Computed values

## HfO2(-111) (monoclinic, hydroxylated, 2.3 terminal OH nm⁻² + 2.3 bridging OH nm⁻²), N atom (bonded to C and W; one of 2 alike) of intact adsorbed W(NtBu)2(NMe2)2, adsorbed at a surface density of 0.57 × 10¹⁴ per cm²
r2SCAN on r2SCAN+rVV10 geometries results
remark: at best metastable, as a reacted form is lower
Q_Bader of N (ground state): -1.16 e
Bader charge on N in the core-hole state, including the charge of the hole: -1.08 e
extra electrons in the adsorbate's Bader volumes with the core hole relative to the ground state (overestimate of charge transfer): 0.20

## clean AlN(10-10) surface, surface N atom (bonded to 3 Al, and to Cl of the adsorbate; level with the adsorbate-free surface's top heavy atom) beside reacted Cl2 (split into Cl (on Al) and Cl (on N)), adsorbed at a surface density of 1.08 × 10¹⁴ per cm²
r2SCAN on r2SCAN+rVV10 geometries results
remark: other products may be lower; less sure, as electrons probably drifted into a level that the hole pulls down
Bader charge on N in the core-hole state, including the charge of the hole: -1.26 e

## clean TiN(100) surface, surface N atom (bonded to 5 Ti, and to Si of the adsorbate; 0.1 Å above the adsorbate-free surface's top heavy atom) beside intact adsorbed SiCl2, adsorbed at a surface density of 0.86 × 10¹⁴ per cm²
r2SCAN on r2SCAN+rVV10 geometries results
Q_Bader of N (ground state): -2.03 e
Bader charge on N in the core-hole state, including the charge of the hole: -1.63 e